Calculated properties

r2SCAN+SOC gives marcasite cobalt dinitride a magnetic moment of 0.19 Bohr magnetons per atom.

SCAN gives CaP2O4 [I4/mmm] a me* of 0.32 m_0.